Task: estimate the HSE06 result for a chlorine-for-arsenic substitution in zinc blende gallium arsenide (charge +1, spin 1/2, about C3v symmetry, nucleus: As with 4 Ga at 2.44 to 2.45 Å, 10.19 Å from the atom with the most spin, mean of 3 alike) (remark: this charge is never the stable one; the isotropic part lacks core polarization; in a test radical the isotropic part was over 25% off the all-electron value).
Answer: Fermi contact hyperfine constant of ⁷⁵As 12.0 MHz and b(⁷⁵As) (anisotropic hf term, A∥ = a + 2b) 0.25 MHz